First-principles data

compound & case & method & remark & Bader charge of the Ge atom [e] & total Bader charge of the ligands [e] & outward displacement of the Ge atom [Å] & length of the Ge atom's shortest bond to the surface [Å] & number of the Ge atom's remaining bonds to the surface \\
\hline
clean rutile GeO$_2$(110) surface & top Ge atom (originally bonded to 5 O) carrying 4 acac (the surface has 4 H on its O atoms), 1.43 nm² slab cell & r²SCAN+rVV10 & crowded by its periodic images; sensitive to the slab's thickness & 2.62 & -2.47 & 3.47 & 1.93 & 1 \\